{"formula": "monoclinic hafnium(IV) oxide", "case": "C–vacancy complex (C_O–Va_O), O sites: CN = 4 to Hf, d_avg = 2.20 Å, and CN = 3 to Hf, d_avg = 2.08 Å, M = 1 μB (q = +3), 0 μB (q = +2), metastable at q = +3", "xc": "DD-r2SCAN", "remark": "it has rearranged away from the named sites; one charge is never the lowest (negative U)", "triple donor level (2+/3+) above Ev [eV]": 2.53, "triple donor level (2+/3+) below Ec [eV]": 4.06}
{"formula": "alpha-tellurium(IV) oxide", "case": "Er-for-Te substitution", "xc": "HSE06", "remark": "a charge may not be stable; the host's gap may be too narrow; not checked against measurements; 4f levels left out", "triple donor level (2+/3+) above Ev [eV]": 0.22, "triple donor level (2+/3+) below Ec [eV]": 3.98}
{"formula": "wurtzite CdS", "sg": "P63mc", "case": "interstitial Ag", "xc": "DD-RSH-CAM + a hydrogenic model with r2SCAN's band mass", "remark": "a lower state may be missing; less sure for a partly filled d or f shell; this method missed its lab check", "donor level (0/+) above Ev [eV]": 2.78, "donor level (0/+) below Ec [eV]": 0.03}
{"formula": "rhombohedral LaAlO3", "sg": "R-3c", "case": "F on O's site next to a vacancy of La, in its lowest form at each charge", "xc": "HSE06", "remark": "not checked against measurements", "acceptor level (-/0) above Ev [eV]": 0.54}
{"formula": "hexagonal lanthanum sesquioxide", "case": "Sb-for-La substitution, net magnetization 1 μB (q = -1), 0 μB (q = -2), metastable geometry for q = -1", "xc": "DD-r2SCAN", "remark": "one charge is never the lowest (negative U)", "double acceptor level (2-/-) above Ev [eV]": 3.73, "double acceptor level (2-/-) below Ec [eV]": 2.30}
{"formula": "InAl3P4", "sg": "P-43m", "case": "interstitial Ni, an ordered alloy", "xc": "r2SCAN with HSE06 band edges", "remark": "a lower state may be missing; less sure for a partly filled d or f shell; a charge may not be stable; the host's gap may be too narrow", "double donor level (+/2+) above Ev [eV]": 0.22, "double donor level (+/2+) below Ec [eV]": 2.18}
{"formula": "zinc-blende ZnS", "case": "vacant S site, net spin moment: 0 μB for charge +2, 1 μB for charge +1", "xc": "r²SCAN", "remark": "one charge is never the lowest (negative U); this method missed its lab check", "double donor level (+/2+) above Ev [eV]": 1.59, "double donor level (+/2+) below Ec [eV]": 1.12}
{"formula": "ordered Hf₀.₅Zr₀.₅O₂", "sg": "Pc, no. 7", "case": "Sb-for-Hf substitution, net magnetization 1 μB (q = -2), 0 μB (q = -3), metastable geometry for q = -3", "xc": "HISS", "remark": "one charge is never the lowest (negative U); the same atoms are lower as another defect; this method missed its lab check", "triple acceptor level (3-/2-) above Ev [eV]": 5.63, "triple acceptor level (3-/2-) below Ec [eV]": 0.86}